First-principles data

## α-cristobalite SiO2(101) with 4.9 single silanols per nm², those unreacted O-H bonds that were held in place (5 per cell) around the step O-SiMe3* + GaMe3 → O-GaMe2* + SiMe4 (earlier: SiMe3(NMe2) binds at O-H and loses NMe2 as HNMe2), 1.6 nm² cell
finite-field PBEsol results
remark: not checked against measurements; the product may have lower forms; each bond is taken as a local mode
integrated molar absorption coefficient summed over their IR stretching bands (after the step, field normal to the surface): 29 km/mol

## gaseous FeBr2(CO)2, name: dibromodicarbonyliron
G0W0@ωB97X-D3(BJ)//ωB97X-D3(BJ) results
remark: not checked against measurements
ionisation energy of occupied level 13, counted from the highest, degenerate levels grouped: 13.7 eV
ionisation energy of occupied level 14, counted from the highest, degenerate levels grouped: 14.1 eV
ionisation energy of occupied level 15, counted from the highest, degenerate levels grouped: 16.1 eV
ionisation energy of occupied level 16, counted from the highest, degenerate levels grouped: 16.6 eV
ionisation energy of occupied level 17, counted from the highest, degenerate levels grouped: 17.0 eV
ionisation energy of occupied level 18, counted from the highest, degenerate levels grouped: 17.3 eV

## splitting of surface-bound CH3OH into surface-bound CH2OH and one hydrogen adatom on iridium (211) precovered with methylcyclopentadienyl at an areal density of 1.6 nm⁻², slab cell with a surface area of 1.82 nm²
optB88-vdW//rev-vdW-DF2 results
remark: the same calculation in rev-vdW-DF2 missed its lab check on clean surfaces' barriers; any barrier to entering the layer is left out
ETS relative to the gas-phase reactant: -0.13 eV

## amorphous In-Ga-Zn-O (In:Ga:Zn = 4:1:1), O atom (neighbours In at 2.12 Å (which has 6 O), In at 2.15 Å (4 O), In at 2.22 Å (6 O), In at 2.33 Å (5 O); 2.38 Å from the defect) at an O vacancy (charge 0; the missing O was bonded to 4 In; nearest metals In at 1.6 Å, In at 1.9 Å, In at 2.0 Å, In at 2.7 Å and In at 3.6 Å)
LAK ΔSCF on r²SCAN geometries results
remark: not checked against measurements; a learned potential made the glass
XPS chemical shift ΔEb of the O 1s level relative to its mean in the defect-free film: -0.08 eV

## zircon-type HfSiO4, pair made of a silicon-on-hafnium antisite and silicon-site aluminum (Si_{Hf}–Al_{Si}), charge -2, spin 1/2, about C1 symmetry, nucleus: Hf with 8 O at 2.07 to 2.25 Å, 3.15 Å from the atom with the most spin
DD-PBE0 on HSE06 geometries results
remark: the isotropic part lacks core polarization
A_iso(¹⁷⁷Hf): 4.78 MHz
dipolar ¹⁷⁷Hf hyperfine coupling constant T (A∥ = a_iso + 2T): 0.29 MHz

## wet-etch step in which aqueous NH2O⁻ cleaves Si(OH)3-H at the Si-H bond, 3 additional explicit H₂O, etchant at 1 mol L⁻¹, associative reaction path
ωB97M-V/SMD//B3LYP-D4 results
remark: this method missed its lab check
electronic energy of the product complex relative to the isolated reactants: -134.1 kJ/mol

## monoclinic HfO2, space group P21/c, with Y on 6.25% and Nb on 6.25% of cation sites, εxx = εyy = -2% referred to the polar phase's (001) plane, this phase's own lowest-energy orientation, one SQS realization, Hf28Y2Nb2O64
HSE06 on r²SCAN+rVV10 geometries results
remark: not checked against measurements
energy of the highest filled state with respect to the polar Pca2_1 film's, with the anions as the alignment reference: -0.08 eV
E_CBM − E_CBM(polar Pca21 film), aligned at the anions: -0.07 eV

## amorphous In-Ga oxide (In:Ga = 3:1), O atom (bonded to 3 In and 1 Ga; 3.40 Å from the defect) at interstitial H (charge -1; as H on metal; nearest metals In at 1.8 Å, In at 1.9 Å, Ga at 2.8 Å, In at 3.1 Å and In at 3.4 Å)
r2SCAN meta-GGA results
remark: not checked against measurements; a learned potential made the glass; usually not the lowest form at this charge; without the cell's charged background, about 0.2 eV higher per unit of positive charge; with the core hole its sign may differ
initial-state O 1s core-level shift (CLS) from the mean O binding energy in the defect-free film: 0.35 eV
initial-state ΔBE(O 1s) vs. the same atom without the defect: -0.02 eV

## NbOI2-structured NbOI2 in the monolayer limit, biaxially strained by -1%, initialized in a polar state and then relaxed
r²SCAN+rVV10 results
remark: not checked against measurements
shortest Nb–O interatomic distance for Nb with 6 neighbours: 1.88 Å
max d(Nb-O) for CN(Nb) = 6: 1.98 Å
shortest Nb–I interatomic distance for Nb with 6 neighbours: 2.78 Å
max d(Nb-I) for CN(Nb) = 6: 2.89 Å

## wurtzite-type Zn0.67Mg0.33O(0001) capacitor with Ta-terminated TaC(111) electrodes at zero bias, 8 cation layers thick, ordered alloy with zigzag minority-cation chains, rock-salt TaC strained to match the film, single domain
r²SCAN+rVV10 results
remark: not checked against measurements; an interface reacted; a band edge is near the Fermi level in r2SCAN+rVV10, so carriers may spill into the film
electric field in the film perpendicular to the interfaces (positive in the polarisation direction): -1.7 MV/cm

## amorphous In-Ga-Zn oxide (In:Ga:Zn = 1:3:2), In atom (with a share of the trapped electrons; neighbours O at 2.09, 2.13 and 2.19 Å; nearest metal Zn at 2.59 Å; 1.83 Å from the defect) at an O vacancy (charge 0; the missing O was bonded to 2 In, 1 Ga and 1 Zn; nearest metals In at 1.8 Å, Zn at 1.9 Å, In at 2.3 Å, Zn at 3.2 Å and Ga at 3.2 Å)
r²SCAN ΔSCF results
remark: not checked against measurements; a learned potential made the glass; includes a lasting rearrangement of the glass
XPS chemical shift ΔEb of the In 3d level relative to its mean in the defect-free film: -0.60 eV

## dissociation of adsorbed SiClI2 into adsorbed SiClI and I on the Co/Si-terminated CoSi2(110) surface
rev-vdW-DF2 results
remark: this method missed its lab check; the saddle has no imaginary mode on a rigid slab
energy barrier for the surface reaction from the adsorbed initial state: 0.11 eV

## wurtzite ZnO (P63mc), Cu on Zn's site next to interstitial Li, charge +1, spin 1/2, about C1 symmetry, nucleus: Zn with 4 O at 1.90 to 2.03 Å and 1 Li at 2.42 Å, 3.49 Å from the atom with the most spin
r²SCAN on HSE06 geometries results
remark: the isotropic part lacks core polarization
isotropic hyperfine coupling constant of ⁶⁷Zn: -3.18 MHz
axial hyperfine parameter b(⁶⁷Zn) (where A∥ = a + 2b): -0.28 MHz

## adsorbed rhenium cluster of 3 atoms on clean TiC(100)
r²SCAN+rVV10 results
remark: this method missed its lab check; reactions weren't searched for, so a lower one may exist
energy of the configuration with broken surface bonds relative to the lowest-energy intact one: -0.03 eV

## 4H-SiC (P63mc), carbon-site hydrogen (H_{C}), polytype 4H, site C(k), defect charge -1, H off-site after relaxation, free-carrier scattering excluded, 1E20 defects/cm3, directional avg.
PBEsol (partly with r²SCAN force constants) + T-matrix and Boltzmann transport results
remark: the same calculation in r2SCAN missed its lab check on dopants that give free carriers; from a small supercell, whose images affect the defect strongly; rough, as a distortion around the defect is nearly unstable
phonon thermal conductivity at 300 K with the defect's mass mismatch but unchanged force constants: 405 W/mK

## reaction SiH2Cl2* → SiHCl2* + H* on Co/Si-terminated CoSi(100) precovered with 1.9 (EtCp) per nm², slab cell with a surface area of 1.56 nm²
harmonic transition-state theory on RPBE//rev-vdW-DF2 results
log10 of the backward rate constant in site⁻¹ s⁻¹ at 300 °C and unit coverages: 9.9
base-10 logarithm of the reaction probability per incident gas molecule at 300 °C, if not blocked by the layer: -1.7

## transition state in the aqueous oxidation of the Ge-Si bond of Ge(SiH3)2(OH)-SiH3 (a cluster model of SiGe) by peracetic acid with HF, 3 further explicit waters, etchant at 1 mol/L, its parts already together, one-step oxidation; at this point: Ge-O forms, Si-O forms, Ge-Si breaks, O-O breaks and H transfer
B3LYP-D4/C-PCM results
Ge–Si(leaving group) distance: 2.504 Å
imaginary frequency (absolute value): 287 cm^-1
d(Ge–O) of the forming bond: 2.552 Å
bond angle between the attacking and departing groups: 43 deg

## polar orthorhombic (Pca21) ZrO2, -2% biaxially strained (101) film, homogeneous polarization reversal along the T-phase path
r²SCAN+rVV10 results
volume per cation site (TS): 33.58 Å³
calculated E_gap (at the transition state): 4.83 eV

## zinc-blende GaAs (F-43m), Te on As's site next to a vacancy of As, charge +2, atom: As with 4 Ga at 2.40 to 2.49 Å, 4.0 Å from the defect
HSE06 ΔSCF on r²SCAN geometries results
remark: such values missed their lab check; one k-point can split like atoms by about 0.3 eV
ΔEB(As 3d) relative to the perfect crystal: 0.64 eV

## tetragonal SrTiO3 (I4/mcm), titanium-site silver (Ag_{Ti}), charge -1, spin 1, about C1 symmetry, nucleus: O with 1 Ti at 1.84 Å, 1 Ag at 2.09 Å and 3 Sr at 2.57 to 2.77 Å, 2.09 Å from the atom with the most spin, mean of 3 alike
r²SCAN on HSE06 geometries results
remark: some of the distortion may be the host's own
e²qQ/h for ¹⁷O: -3.71 MHz
Voronoi spin population of the atom: 0.147 electrons

## clean (0001) face of Al2O3 in the alpha phase, N atom (bonded to 2 C and Si, and to Al of the surface; one of 2 alike) of intact adsorbed SiH2(NMe2)2, θ = 0.73 nm⁻²
HSE06 ΔSCF on r²SCAN+rVV10 geometries results
remark: its lab check passed, but had no case like this; partly dissociated, with a bond stretched by over 18%; a bond of the surface opens
BE(N 1s) relative to E_vac of the surface prior to adsorption (single-line experimental calibration): 403.79 eV

## the aqueous cleavage of the Si-O bond of Si(OH)F2-OSiH3 (a cluster model of SiO2) by HF, 1 further explicit water, etchant at 1 mol/L, associative path
PBE0-D3(BJ)/SMD//B3LYP-D4 results
remark: this method missed its lab check
Gibbs energy change ΔG for forming the prereaction complex from the separated reactants at 25 °C: 19.9 kJ/mol
Gibbs energy of activation for TS1 measured from the separated reactants (Si-F formation and H transfer, 25 °C): 44.1 kJ/mol
G_rel of the 1st intermediate (adduct, T = 25 °C, referenced to separated reactants): 43.2 kJ/mol
G(TS2) − G(separated reactants) for H transfer at 25 °C: 48.8 kJ/mol
ΔG(separated reactants → adduct Int2) at 25 °C: 15.5 kJ/mol
Gibbs energy ΔG of transition state 3 (involving 2 hydrogen transfers) at 25 °C referenced to the reactants at infinite separation: 52.5 kJ/mol

## aqueous complex formation ([TiO(H2O)5]^2+ + C2H5NO2 = [Ti(C2H4NO2)(OH)(H2O)3]^2+ + 2 H2O), ligand, in any protonation state: acetohydroxamate
ωB97M-V/SMD//B3LYP-D4 with 12 explicit outer waters plus a DLPNO-CCSD(T) correction found without them results
remark: not checked against measurements, and ωB97M-V/SMD's mean absolute error on binding constants is 2.5 log units
log K value for the reaction at 25 °C: -0.9

## Ag, V_{Ag}-mediated Mo_{Ag} diffusion, path: the lowest for long-range travel
DFT (PBEsol) results
diffusion barrier: 1.12 eV

## O/Ru(0001) at θ = 1/4 ML, hcp hollow sites, (2×2), band of the C-H stretch of CH3 bonded to C (the higher in wavenumber of 2 such; one mode per cell) at the reacting site after the step ZnEt2 → ZnEt* + Et*, 1.0 nm² per periodic cell
rev-vdW-DF2 results
remark: such values missed their lab check in r2SCAN+rVV10; the product may have lower forms
harmonic vibrational frequency: 2923 cm^-1

## O3 adsorbed on bare TaC(100), coverage 0.78 per nm², reacted: split into O (on Ta) and O2 (on Ta), 1 O-O bond opened
r²SCAN+rVV10 results
remark: this method missed its lab check; other products may be lower
ΔE_ads, reactive, from the gas phase (exothermic < 0): -8.08 eV

## bilayer of GaSe-type Ga2SeTe (Se-Ga-Ga-Te from the bottom) on GaSe-type Ga2SeTe (Te-Ga-Ga-Se from the bottom) in AbbA AccA stacking, site letters run upward through the stack, cations lowercase and anions uppercase
r²SCAN+rVV10 results
remark: not checked against measurements
energy difference from the AbbA BaaB stacking: 77.55 meV per unit cell
spacing of the atomic planes bounding the van der Waals gap: 3.994 Å

## amorphous GaZnO_x (Ga/Zn = 5/1), O atom (neighbours Ga at 1.82 Å (which has 4 O), Ga at 1.85 Å (4 O), Zn at 2.05 Å (5 O)), defect-free, melt-quenched sample 2, broadened by 1 eV, energy scale aligned to the experimental peak of ZnO
LAK with a full core hole on r²SCAN geometries results
remark: such values missed their lab check; a learned potential made the glass
O K-edge XANES onset energy at σ = 0.25 Mb: 532.61 eV
O K-edge XAS centroid (528–548 eV): 538.45 eV
O K-edge NEXAFS peak position (1st of 2): 536.6 eV
energy position of oxygen K-edge XANES peak 2 of 2: 543.9 eV

## unsupported (100) nanosheet comprising 6 cationic layers of antipolar Pbca-Hf0.5Zr0.5O2, Miller indices referred to a 10.0 × 5.2 × 5.1 Å cell, alternating Hf and Zr planes, 2 HCl adsorbed per 27 Å² cell on each surface
HSE06 on r²SCAN+rVV10 geometries results
remark: this method missed its lab check; sensitive to the arrangement of H; the k-mesh can miss a band edge
depth of the bulk valence band maximum below the average of the two surface vacuum levels: 9.65 eV

## CH3CHCH2* → CH3CCH2* + H* on Al/Cu-terminated η2-CuAl(001) (axes b < c < a)
r²SCAN+rVV10//rev-vdW-DF2 results
remark: not checked against measurements
ΔE_rxn (species adsorbed separately): 0.72 eV

## Sn-doped polar orthorhombic HfO2 (Pca2₁) with Sn on 6.25% of cation sites, ε = -2% (biaxial), (001) film, Hf30Sn2O64 SQS supercell, uniform P reversal along the tetragonal-mediated path
r²SCAN+rVV10 results
volume per cation site (TS): 32.24 Å³
calculated E_gap (at the transition state): 4.78 eV

## a-InGaZnO4 obtained at a quenching rate of 3 K ps⁻¹, Zn atom (bonded to 4 O; to 5 O without the defect; 3.81 Å from the defect) at an O vacancy with one H 2.1 Å away (charge -1; as H on metal; the missing O was bonded to 2 In, 1 Ga and 1 Zn; the metals nearest to the vacant site are In at 1.3 Å, In at 2.1 Å, Ga at 2.3 Å, Zn at 2.7 Å and Ga at 3.4 Å)
HSE06 on r²SCAN geometries results
remark: such values missed their lab check; a learned potential made the glass; metals trap two of the electrons, and in HSE06 such forms are almost never as stable as charge +1
⁶⁷Zn quadrupolar coupling constant C_Q: -24.4 MHz